{"compound": "zincblende GaAs", "space_group": "F4̄3m, #216", "system": "As-site F (FAs), charge +1, spin 1/2, about Cs symmetry, nucleus: Ga with 3 As at 2.40 to 2.42 Å, 4.21 Å from the atom with the most spin", "method": "PBEsol on HSE06 geometries", "remark": "this charge is never the stable one", "Voronoi atomic spin population ρ [electrons]": 0.092}
{"compound": "AlCl₃ on clean monoclinic HfO₂(1̄11)", "system": "adsorbed as the whole molecule, 0.76 per square nanometre", "method": "RPBE-D3//r2SCAN+rVV10", "remark": "not checked against measurements", "Ead referenced to 0.5 Al₂Cl₆ [eV]": -2.36}
{"compound": "the aqueous cleavage of the Ge-Si bond of GeH2(SiH3)-SiH3 (a cluster model of SiGe) by water (helped by HF)", "system": "3 further explicit waters, etchant at 1 mol/L, direct path with no adduct", "method": "B3LYP-D4/C-PCM", "remark": "this method missed its lab check; ωB97M-V's barriers for Ge and SiGe are far above those from measured etch rates", "Gibbs free energy at 25 °C of the upper point relative to the lower point (points taken from the ωB97M-V barrier) [kJ/mol]": 189.1}
{"compound": "gas-phase insertion reaction of SiCl₂ with ScBr₃ giving Sc(SiBrCl₂)Br₂", "method": "ωB97X-D3(BJ)", "remark": "the bond is only partly broken in the product", "entropy of reaction at 298 K and 1 bar [J/(mol K)]": -163.2, "ΣZPE(products) − ΣZPE(reactants) [kJ/mol]": 4.8}
{"compound": "gas-phase dissociative electron attachment e⁻ + BF3(SMe2) → BF2(SMe2)⁻ (as loosely held pieces) + F", "method": "r2SCAN-D4//ωB97X-D3(BJ)", "remark": "not checked against measurements", "thermodynamic energy threshold E_thr at 0 K [eV]": 6.45}
{"compound": "amorphous Si₃N₄ with 4.3×10¹⁴ cm⁻² NH₂ and 4.3×10¹⁴ cm⁻² NH", "system": "reaction Ru(tmm)(CO)3 → Ru(tmm)(CO)2* + CO (Ru(tmm)(CO)3 = tricarbonyl(trimethylenemethane)ruthenium) at a full inhibitor layer of butanoic acid (bound by nPrCOOH + NH2* → C4H7O2* + NH3; 4.3 per nm²), 1.16 nm² surface unit cell, gas-phase pressure of 10 Pa", "method": "transition-state theory on optB88-vdW//r2SCAN+rVV10", "remark": "not checked against measurements; from a constrained structure, not a true saddle; its edge-sharing tetrahedra may be unusually reactive; one patch of a glass that a learned potential made; the final products' energy is unknown; the slab has a lower form; with estimated vibrations", "log10 of the site-normalized net reaction rate in s⁻¹ at 150 °C, with competing channels neglected": -34.2, "log10 of the site-normalized net reaction rate in s⁻¹ at 250 °C, with competing channels neglected": -27.7, "log10 of the site-normalized net reaction rate in s⁻¹ at 350 °C, with competing channels neglected": -23.3}
{"compound": "bare MgO(100)", "system": "reaction Mg* + Al(C2H5)3(g) → [1 Al in Mg's place, with 1 C2H5 adsorbed]* + Mg(C2H5)2(g) at a top Mg atom (originally bonded to 5 O), 1.41 nm² cell", "method": "ωB97M-V//r2SCAN+rVV10", "remark": "not checked against measurements", "reaction energy of the conversion [eV]": 1.04}
{"compound": "Ru(0001) (clean surface)", "system": "reaction RuCpEt(CO)2 → C9H9O2Ru* + H* (by C-H scission; RuCpEt(CO)2 = dicarbonyl(cyclopentadienyl)(ethyl)ruthenium), 1.01 nm² surface unit cell, gas-phase pressure of 10 Pa", "method": "transition-state theory on rev-vdW-DF2//r2SCAN+rVV10", "remark": "this method missed its lab check on sticking probabilities; a lower path may exist; with estimated vibrations", "log10 of the site-normalized net reaction rate in s⁻¹ at 150 °C, with competing channels neglected": 4.2, "log10 of the site-normalized net reaction rate in s⁻¹ at 250 °C, with competing channels neglected": 4.2, "log10 of the site-normalized net reaction rate in s⁻¹ at 350 °C, with competing channels neglected": 4.1, "log10 of the site-normalized net reaction rate in s⁻¹ at 450 °C, with competing channels neglected": 4.1}
{"compound": "amorphous SiO2 with 4.1 OH per nm²", "system": "band of the symmetric C-H stretch of CH3 bonded to N (2 modes per cell) at the reacting site after the step O-H* + O-Hf(NEtMe)3* → (O)2Hf(NEtMe)2* + HNEtMe (earlier: Hf(NEtMe)4 binds at O-H and loses NEtMe as HNEtMe), 1.5 nm² cell", "method": "r2SCAN+rVV10", "remark": "such values missed their lab check in r2SCAN+rVV10; one small patch, and a learned potential made the glass; the product may have lower forms", "lowest harmonic frequency in the band [cm^-1]": 2934, "harmonic frequency ω of the band's highest-frequency mode [cm^-1]": 2968}
{"compound": "gaseous HI", "system": "name: hydrogen iodide", "method": "binary-encounter-Bethe (BEB) theory on Hartree-Fock orbitals with an ωB97M-V threshold", "remark": "not checked against measurements", "electron-impact ionization rate constant (Maxwellian EEDF, Te = 2 eV) [m³/s]": 3.1e-16, "electron-impact ionization rate constant (Maxwellian EEDF, Te = 3 eV) [m³/s]": 2.3e-15, "electron-impact ionization rate constant (Maxwellian EEDF, Te = 5 eV) [m³/s]": 1.3e-14, "electron-impact ionization rate constant (Maxwellian EEDF, Te = 10 eV) [m³/s]": 5.4e-14}
{"compound": "w-Al₀.₇₅Sc₀.₂₅N:La with La at 8.33% of cation sites", "system": "film orientation (0001), +3% biaxial strain, Al₃₂Sc₁₂La₄N₄₈ simulation cell, one quasi-random structure", "method": "DFT (r2SCAN)", "remark": "not checked against measurements", "ε11^S (static, ⊥ c)": 11.40, "ε∥(0) for E ∥ c at fixed strain": 17.09}
{"compound": "Ge(100)-p(2×2) (clean, buckled dimers)", "system": "surface Ge atom (bonded to 3 Ge, and to Zn of the adsorbate; 0.4 Å below the adsorbate-free surface's top heavy atom) beside reacted ZnEt2 (split into C2H5Zn (on Ge) and C2H5 (on Ge)), coverage 0.78 × 10¹⁴ cm⁻²", "method": "r2SCAN ΔSCF on r2SCAN+rVV10 geometries", "remark": "its lab check passed, but had no case like this; a 3p hole stands in for the 3d one; other products may be lower", "Ge 3d5/2 BE (vs. E_vac of the adsorbate-free surface, one-point calibration to experiment) [eV]": 33.44, "ΔEB(Ge 3d5/2) relative to the substrate line [eV]": -0.36, "initial-state contribution to the Ge 3d5/2 core-level shift relative to the substrate peak [eV]": -0.43, "Ge 3d5/2 XPS shift due to final-state effects, measured from the substrate's own peak [eV]": 0.07}